Crystal  Space group  System  Theory  Remark  Result
GaAl3N4  Pm  -  DFT (r2SCAN)  -  shortest bond length from Al to its first coordination sphere 1.876 Å; distance from Al to its farthest first-shell neighbor 1.903 Å
K$_{2}$LiOs$_{2}$O$_{6}$  R-3, No. 148  -  SevenNet-l3i5 (machine-learned potential)  -  C$_{44}$ 18.18 GPa
ordered Mg$_{0.5}$Cd$_{0.5}$Te  P3m1, No. 156  -  PET-OMAD-S (machine-learned potential)  -  bulk modulus B$_{0}$ 37 GPa
CrOsO5  C2/c  -  PBE+U  -  volume 16.0 Å³/atom
Al$_{2}$Ga$_{3}$N$_{3}$Sb$_{2}$  R3m, No. 160  -  DFT-LDA  doubtful  N(E) within ~0.2 eV of E$_{F}$ 0.199 states/eV per atom
Fe$_{3}$Ir$_{2}$Co$_{3}$Ga$_{2}$  P4mm, No. 99  -  MACE-MPA-0 (machine-learned potential)  without LO-TO splitting  highest Γ-point phonon frequency 254 cm⁻¹
NiCu  Cmmm, No. 65  -  WC  -  N(E$_{F}$) 0.793 states/eV per atom; average Fermi velocity 3.456 10⁵ m/s; energy per atom referenced to the CuPt-type structure 48.39 meV atom⁻¹
AuIn$_{4}$  Ccce, No. 68  biaxially strained by -1% in the (010) plane  WC  -  N(E) within ~0.2 eV of E$_{F}$ 0.402 states/eV per atom